## CaTiPt2Al (I-4m2)
HSE06 hybrid DFT results
density of states N(E) averaged over approximately EF ± 0.2 eV: 0.625 states/eV per atom

## TlCdRhCl6 (P312)
evGW0@PBEsol results
computed min. direct gap: 3.786 eV

## Sn2Se3 (P-3m1)
DFT-LDA results
bulk elastic modulus: 48 GPa

## NiW3B4 (Cm), shear strain of +3.6% between the [100] and [010] directions
MGGAC results
density of states N(E) averaged over approximately EF ± 0.2 eV: 0.328 states/eV per atom

## CsIn3Br4 (Cmmm)
DFT-LDA results
computed electronic band gap: 1.71 eV

## NaMgBN2 (I-4m2)
DFT (PBEsol) results
bulk elastic modulus: 71 GPa

## TaRh5 (Cmmm)
HSE06 hybrid DFT results
remark: without LO-TO splitting
highest phonon wavenumber at q = 0 (without LO–TO splitting): 263 cm-1

## In2Al2SeTe3 (P3m1)
rVV10 results
lowest optical phonon frequency at Γ (imaginary shown as negative): 17.28 cm-1